{"formula": "Y2Mn2Ga2B", "sg": "#12", "xc": "r2SCAN meta-GGA", "mean shortest distance from Mn to any other atom [Å]": 1.981}